{"compound": "reactant adduct in the vapor-phase protolysis step NbF₂I₃ + HI → NbFI₄ + HF", "system": "spin multiplicity 1", "method": "PW6B95-D3(BJ)//ωB97X-D3(BJ)", "remark": "not checked against measurements", "enthalpy at 298 K with respect to the infinitely separated reactants [kJ mol⁻¹]": -13.3}
{"compound": "reactant adduct in the vapor-phase protolysis step SiHCl₂OH + H₂O → SiCl₂(OH)₂ + H₂", "system": "spin multiplicity 1", "method": "PW6B95-D3(BJ)//ωB97X-D3(BJ)", "remark": "not checked against measurements", "enthalpy at 298 K with respect to the infinitely separated reactants [kJ mol⁻¹]": -27.2}
{"compound": "product complex of the gas-phase ligand exchange Ni(acac)2 + AlI3 → Ni(acac)I + Al(acac)I2", "system": "triplet; acac: acetylacetonate", "method": "ωB97M-V//ωB97X-D3(BJ)", "remark": "not checked against measurements; a ground state's spin is unsure", "enthalpy at 298 K with respect to the infinitely separated reactants [kJ mol⁻¹]": -219.3}
{"compound": "the product complex of the gas-phase protolysis RhF5I + HI → RhF4I2 + HF", "system": "doublet", "method": "ωB97M-V//ωB97X-D3(BJ)", "remark": "not checked against measurements; spin-contaminated; a ground state's spin is unsure", "enthalpy at 298 K with respect to the infinitely separated reactants [kJ mol⁻¹]": -241.2}
{"compound": "product complex of the gas-phase protolysis MoO2(acac)2 + HI → MoO2(acac)I + Hacac", "system": "singlet; Hacac: acetylacetone (enol), acac: acetylacetonate", "method": "PBE0-D3(BJ)//ωB97X-D3(BJ)", "remark": "not checked against measurements", "enthalpy at 298 K with respect to the infinitely separated reactants [kJ mol⁻¹]": -53.8}
{"compound": "reactant complex of the gas-phase abstraction Rh(MeCp)(chd) + O → Rh(cyclo[C(CH2)CHCHCHCH])(chd) + OH", "system": "triplet; chd: 1,3-cyclohexadiene", "method": "r2SCAN-D4//ωB97X-D3(BJ)", "remark": "not checked against measurements", "enthalpy at 298 K with respect to the infinitely separated reactants [kJ mol⁻¹]": -229.6}
{"compound": "entrance-channel complex of the gas-phase ScCl₃ + SiF₄ → ScCl₂F + SiClF₃ exchange reaction", "system": "spin multiplicity 1", "method": "PW6B95-D3(BJ)//ωB97X-D3(BJ)", "remark": "not checked against measurements", "enthalpy at 298 K with respect to the infinitely separated reactants [kJ mol⁻¹]": -47.9}
{"compound": "reactant complex of the gas-phase abstraction Rh(EtCp)(CO)2 + O → Rh(cyclo[C(CHCH3)CHCHCHCH])(CO)2 + OH", "system": "2S+1 = 3", "method": "PBE0-D3(BJ)//ωB97X-D3(BJ)", "remark": "not checked against measurements", "enthalpy at 298 K with respect to the infinitely separated reactants [kJ mol⁻¹]": -59.4}
{"compound": "intermediate of the gas-phase reaction Zr(N(CH3)2)4 + Si(NH2)4 → Zr(N(CH3)2)3(NH2) + Si(NH2)3(N(CH3)2)", "system": "singlet, with both the old and the new bonds; second reactant: a molecular model of an amino group; surface modeled: silicon nitride", "method": "r2SCAN-D4//ωB97X-D3(BJ)", "remark": "not checked against measurements", "enthalpy at 298 K with respect to the infinitely separated reactants [kJ mol⁻¹]": -56.1}
{"compound": "product complex of the gas-phase protolysis Cu(dmap)2 + HI → Cu(dmap)I + Hdmap", "system": "doublet; Hdmap: 1-dimethylamino-2-propanol, dmap: 1-dimethylamino-2-propoxide", "method": "ωB97M-V//ωB97X-D3(BJ)", "remark": "not checked against measurements", "enthalpy at 298 K with respect to the infinitely separated reactants [kJ mol⁻¹]": -137.9}
{"compound": "pre-reactive complex of the abstraction ScBr₃ + CH₃ → ScBr₂ + CH₃Br in the gas phase", "system": "spin multiplicity 2", "method": "PW6B95-D3(BJ)//ωB97X-D3(BJ)", "remark": "not checked against measurements", "enthalpy at 298 K with respect to the infinitely separated reactants [kJ mol⁻¹]": -55.4}
{"compound": "reactant complex of the gas-phase protolysis Rh(Me-amd)(CO)2 + N2H4 → Rh(NH2NH)(CO)2 + HMe-amd", "system": "singlet; HMe-amd: N,N'-dimethylacetamidine, Me-amd: N,N'-dimethylacetamidinate", "method": "PW6B95-D3(BJ)//ωB97X-D3(BJ)", "remark": "not checked against measurements", "enthalpy at 298 K with respect to the infinitely separated reactants [kJ mol⁻¹]": -15.4}
{"compound": "the product complex of the gas-phase silylation Nb(N(CH3)2)5 + Si2H6 → Nb(N(CH3)2)4(SiH3) + SiH3N(CH3)2", "system": "singlet", "method": "PBE0-D3(BJ)//ωB97X-D3(BJ)", "remark": "not checked against measurements", "enthalpy at 298 K with respect to the infinitely separated reactants [kJ mol⁻¹]": -10.9}
{"compound": "intermediate of the gas-phase ligand exchange Co(Me-amd)2 + AlH3 → CoH(Me-amd) + AlH2(Me-amd)", "system": "quartet, with both the old and the new bonds; Me-amd: N,N'-dimethylacetamidinate", "method": "r2SCAN-D4//ωB97X-D3(BJ)", "remark": "not checked against measurements", "enthalpy at 298 K with respect to the infinitely separated reactants [kJ mol⁻¹]": -236.7}